Simulation summary

Task: estimate the r²SCAN result for the Sc₃CP(110) surface [No. 63] (6.6 Å film).
Answer: work function 3.31 eV

Task: estimate the r²SCAN result for the (010) surface of Sr2PtZn [P21/m] (4.4 Å film).
Answer: work function 2.65 eV

Task: estimate the LDA result for a free-standing 2D crystal of MoTlOCl₄ [No. 5] (1 layer) (remark: doubtful).
Answer: work function 6.00 eV

Q: What does HISS give for the AgInZrTe₃(010) surface [No. 11] (6.1 Å film)?
A: The work function is 5.14 eV.